First-principles data

Q: What does r²SCAN+rVV10 on rev-vdW-DF2 geometries give for an ordered monolayer of the thiol C12H10S (R-SH → RS* + H*, R = biphenyl-4-yl, H* on a surface anion) on bare rutile TiO2(110) (3.49 molecules per nm², 2 per cell) (remark: this kind of calculation missed its lab check; sensitive to the slab's thickness; such changes were mostly too negative)?
A: The change in work function on coating (the step in the vacuum level, with no band bending) is -0.76 eV.

Q: What does DLPNO-CCSD(T)/CBS//B3LYP-D4 plus ωB97M-V/SMD solvation give for hydrolytic cleavage of the silicon–oxygen bond of the SiO<sub>2</sub> model compound SiF<sub>3</sub>-OSiH<sub>3</sub> by H<sub>3</sub>O⁺ in aqueous acid (explicit solvation by 2 further H2O, 1 mol dm⁻³ etchant, by an associative mechanism) (remark: this method missed its lab check; the change with temperature is unreliable; probably too high, as the hydronium must stay beside the bond)?
A: The log10 of the Eyring rate per bond in s⁻¹ (80 °C, 1 mol/L of etchant) is -0.4 and the log10 of the Eyring rate per bond in s⁻¹ (160 °C, 1 mol/L of etchant) is 0.4.

Task: estimate the LAK on r²SCAN+rVV10 geometries result for 2H-stacked WSe<sub>2</sub> (P63/mmc) in which fluorine substitutes for 2.08% of the selenium atoms (impurity density 6.7×10²⁰ cm⁻³) (bulk layered material, dopants in the neutral charge state, periodically repeated, pristine-host r2SCAN+rVV10 cell, Cs (m) point symmetry at the dopant site, without SOC) (remark: not checked against measurements; another form is close in energy, and other methods may prefer it; other states lie between the host-like edges).
Answer: theoretical change in the band gap on doping (between the host-like band edges) 0.015 eV

Q: What does rev-vdW-DF2 on r²SCAN+rVV10 geometries give for the reaction As-As + HCl → As-Cl + H-As of one molecule with one As-As bond in a-As<sub>2</sub>Se<sub>3</sub> (single As–As bond (2.55 Å) chosen for a low TS energy, attacked As with 2 Se and 1 As neighbours, leaving As with 1 Se and 2 As neighbours at angles of 85° and 101° to the bond) (remark: barely checked against measurements; a learned potential made the glass; probably about 0.2 eV too low, to judge by coupled cluster on molecules; the highest of 2 saddles; a higher saddle may lie on the way)?
A: The transition-state energy (relative to the free gas and the empty glass) is 0.40 eV and the activation barrier (from the molecule's lowest state beside the bond) is 0.88 eV.

Task: estimate the DD-PBE0 on r²SCAN geometries result for an added nickel atom in amorphous SiO<sub>2</sub> of low density (q = -1, E<sub>F</sub> = E<sub>g</sub>/2 above the VBM, average of the lowest-energy sites of all cells) (remark: not checked against measurements; the glass is a bond-switching model).
Answer: solution energy (against a free Ni atom) 2.93 eV

Task: estimate the TASK result for a near-interfacial V_Si center in a Si<sub>2</sub>N<sub>2</sub>O-on-Si(001) stack (9.0 Å deep on the Si side of interface 2, 4 Si bonds at the site) (remark: one site in one model; the defect moves or rebonds away from this site; a broken-symmetry spin state; the same calculation in HSE06 missed its lab check).
Answer: effective correlation energy U (charge -1) 0.39 eV

Task: estimate the r²SCAN result for Si on Hf's site near the interface of monoclinic HfO2(001) on amorphous SiO2 (in monoclinic HfO<sub>2</sub>, 0.4 Å from interface 2, at a 7-O coordinated site) (remark: one site in one model; involves a charge at which the stack's own anions bond to each other; the same calculation in HSE06 missed its lab check).
Answer: transition level above valence band of monoclinic HfO2 (+2/0) 0.47 eV

Q: What does transition-state theory on r²SCAN+rVV10 give for the reaction O-H* + O-GeBr3* → (O)2GeBr2* + HBr (later ligand exchange; following O-H* + GeBr4 → O-GeBr3* + HBr; the grafted Ge is bonded to one O of the surface) on amorphous SiO2 with 4.1 OH per nm² (1.45 nm² cell) (remark: this method missed its lab check on barriers; one patch of a glass that a learned potential made)?
A: The log10 of the rate constant of crossing the barrier in s⁻¹ (100 °C) is -1.9, the log10 of the rate constant of crossing the barrier in s⁻¹ (200 °C) is 1.0, the log10 of the rate constant of crossing the barrier in s⁻¹ (300 °C) is 2.9 and the log10 of the rate constant of crossing the barrier in s⁻¹ (400 °C) is 4.2.

Task: estimate the r²SCAN ΔSCF result for a cadmium-for-silicon substitution in 4H-SiC in P6<sub>3</sub>mc, no. 186 (4H polytype, charge -2, on the Si site with 4 C at 1.88 to 1.89 Å, atom: C with 3 Si at 1.81 Å and 1 Cd at 2.15 Å, 2.2 Å from the defect) (remark: such values missed their lab check).
Answer: core-level C 1s binding-energy shift (relative to the same site in the perfect crystal) -1.76 eV, core-level C 1s binding-energy shift (relative to the mean over C's sites in the perfect crystal) -1.74 eV, initial-state part of the C 1s shift (relative to the same site in the perfect crystal) -1.62 eV and final-state (screening) part of the C 1s shift (relative to the same site in the perfect crystal) -0.14 eV

Task: estimate the r²SCAN ΔSCF result for the metal atom (of those within 4 Å) whose 1s level changes most at an O vacancy (charge +2) in amorphous indium gallium zinc oxide with an atomic ratio of In:Ga:Zn = 1:1:2 (remark: not checked against measurements; a learned potential made the glass; without the cell's charged background, about 0.2 eV higher per unit of positive charge; some sites include a lasting rearrangement of the glass).
Answer: core-level Zn 2p binding-energy shift (relative to its element's mean in the defect-free film, mean over 22 sites where that is Zn) 0.71 eV, core-level Zn 2p binding-energy shift (relative to its element's mean in the defect-free film, lowest of 22 sites where that is Zn) -0.14 eV, core-level Zn 2p binding-energy shift (relative to its element's mean in the defect-free film, highest of 22 sites where that is Zn) 1.03 eV, core-level Zn 2p binding-energy shift (relative to its element's mean in the defect-free film, mean over the 18 sites where it's bonded to 3 O) 0.78 eV and core-level Zn 2p binding-energy shift (relative to its element's mean in the defect-free film, mean over the 3 sites where it's bonded to 4 O) 0.45 eV

Task: estimate the B3LYP-D4/C-PCM result for the second transition state in the aqueous cleavage of the Si-O bond of SiF3-OSi(NH2)3 (a cluster model of silicon oxynitride) by H3PO4 (3 further explicit waters, etchant at 1 mol/L, associative path; at this point: Si-O forms).
Answer: Si-O distance (bond to the leaving group) 1.677 Å, magnitude of the imaginary frequency 88 cm-1, Si-O distance (forming bond) 2.942 Å and angle between the forming bond and the bond to the leaving group 180 degrees

Task: estimate the ωB97M-V//ωB97X-D3(BJ) result for the gas-phase dissociative electron attachment e⁻ + V(NtBu)Cl3 → V(NtBu)Cl2 + Cl⁻ (remark: not checked against measurements; the double hybrid and the other functionals disagree).
Answer: thermochemical threshold energy at 0 K -0.32 eV

Q: What does PBEsol on r²SCAN geometries give for Cu-site Pt in amorphous Cu<sub>50</sub>Zr<sub>50</sub> (mean value over the sites sampled) (remark: not checked against measurements; a learned potential made the glass; sites were chosen for an easy hop of the host's atom)?
A: The binding energy to a neighbouring Cu vacancy (positive if they attract) is 0.16 eV.

Q: What does HSE06 give for an arsenic-for-oxygen substitution in YAG (Y<sub>3</sub>Al<sub>5</sub>O<sub>12</sub>)?
A: The distance from the As atom to its nearest neighbour, O (charge +7) is 1.72 Å and the displacement of the As atom from the lattice site (charge +7) is 2.03 Å.

Task: estimate the HSE06 on r²SCAN+rVV10 geometries result for HfO<sub>2</sub>:Tb (Pca2₁, 18.8% cation-site substitution, 4.69% of O sites vacant for charge balance) (fully relaxed Hf<sub>26</sub>Tb<sub>6</sub>O<sub>61</sub> supercell, one special quasi-random structure) (remark: not checked against measurements; the polar phase is strongly distorted; 4f levels left out).
Answer: theoretical band gap (counting any defect levels) 5.72 eV

Task: estimate the r²SCAN result for RuSi in Pm-3m, no. 221 (stretched along [221], otherwise unconstrained) (remark: past the first instability in r2SCAN).
Answer: lowest phonon frequency (over a small supercell's wavevectors without the translations, negative if imaginary, at 7.5% tensile strain) -0.83 THz, lowest phonon frequency (over a small supercell's wavevectors without the translations, negative if imaginary, at 10% tensile strain) -3.03 THz and lowest phonon frequency (over a small supercell's wavevectors without the translations, negative if imaginary, at 15% tensile strain) -4.34 THz